First-principles data

Q: What does mBJ give for Na2CuAs [Cmcm] (+2% [001] uniaxial strain, lateral dimensions fixed)?
A: The calculated E_g^dir is 1.510 eV.

Q: What does hybrid DFT (HSE06) give for beryllia [P42/mnm] (+1% [001] uniaxial strain)?
A: The calculated bandgap energy is 9.0 eV.
Measurements on unstrained BeO (wurtzite, P63mc) find a band gap of 10.63 eV (77 K, direct).

Task: estimate the TM result for Sr3GaO [Pm-3m].
Answer: mean atomic volume 27 Å3/atom

Q: What does hybrid DFT (HSE06) give for In2AlN3 [P3m1] (pressurized to 15 GPa)?
A: The calculated bandgap energy is 1.7 eV.